Q: What does AM05 give for Nb1 O6 Sr2 Ti1 (P4/mmm, #123) ([110], [001] shear strain component = +1.5%)?
A: The DOS near E$_F$ (about ±0.2 eV) is 0.207 states/eV per atom, the strain energy per atom is 0.791 meV/atom and the tangential stress is 1.357 GPa.